Simulation summary

At the DFT-r2SCAN level, a Ga atom (bonded to 4 O; 3.76 Å from the defect) at an O vacancy (charge 0; the missing O was bonded to 1 In and 2 Ga; nearest metals Ga at 1.7 Å, In at 1.9 Å, Ga at 2.4 Å, In at 3.3 Å and Ga at 3.4 Å) in a-InGaZnO<sub>4</sub> (cooling rate 3 K/ps) (remark: such values missed their lab check; a learned potential made the glass) shows a quadrupole interaction constant C_Q of the ⁷¹Ga nucleus of -19.4 MHz and a η (EFG) of 0.78.